- trigonal Cd1 Mg1 O2 [P3m1, #156], using the MgZnO₂ cell parameters: PBEsol+D3 calculated E_g^dir 0.848 eV
- HgSbSeS2, sheet, +1.6% biaxial strain in its plane: HSE06@PBE calculated E_g^dir 1.990 eV